Calculated properties

scandium zirconium nitride (ScZr5N6) (C2/m), (010)-oriented surface, 14.5-Å-thick slab
functional: LDA
work function: 3.06 eV

SrCrO4 (I41/a), (001) surface, 9.2 Å film
functional: r2SCAN
surface energy: 0.47 J/m²

Ca4Mg2As2BiSb (Cm)
functional: PET-OMAD-S+D3(BJ) (machine-learned potential)
shear modulus (Hill average): 26.69 GPa
Young's modulus (Hill average): 66.40 GPa
highest zone-centre vibration of the computed cell: 296.7 cm⁻¹
energy of mixing from Ca2MgAsSb and Ca2MgAsBi in the Cmc21 structure: 0.486 meV/atom
Poisson's ratio (Hill average): 0.244
longitudinal speed of sound in a polycrystal: 4.228 km/s

Rh-Pt compound Rh8Pt3 (C2/m), neutral missing Rh atom (VRh) (site 2 of 4), rhodium-rich, 33 atoms/cell
functional: MS1
remark: doubtful: it includes the strain energy of another functional's geometry
formation energy: 1.55 eV

Ca4IrCu (C2/c)
functional: HSE06
density of states within about 0.4 eV of the Fermi level: 0.447 states/eV per atom

ordered BaMgAuSi0.5Ge1.5 (C2)
functional: PBEsol
remark: doubtful: it relaxed to a cell whose proportions differ from the given one's by over 8%
volume: 22.4 Å³ per atom

ordered Mg0.25Cd0.25Hg0.5Se (P-1)
functional: PET-OMat-S (machine-learned potential)
remark: doubtful: it relaxed to a cell whose proportions differ from the given one's by over 8%
volume: 29.1 Å³ per atom

Bi3SeS3 (P21/m), Te substituting for Se, 1 in 4
functional: r2SCAN+D3(BJ)
density of states within about 0.4 eV of the Fermi level: 0.238 states/eV per atom

CdSbO2Cl (P21/m), (110) surface, 6.6 Å film
functional: PBEsol
surface energy: 0.39 J/m²

magnesium yttrium hafnium oxide (MgY2HfO6) (P2_1/c), (010)-oriented surface, 8.5-Å-thick slab
functional: HSE06
ionization potential: 6.71 eV

CuAl3As2Se2 (P-4m2), P substituting for As, 1 in 8
functional: MS0
remark: doubtful: it includes the strain energy of another functional's geometry
substitution energy: -0.33 eV

scheelite-type CaMoO4 (I4_1/a), (001)-oriented surface, 11.3-Å-thick slab
functional: r2SCAN+rVV10
ionization potential: 7.73 eV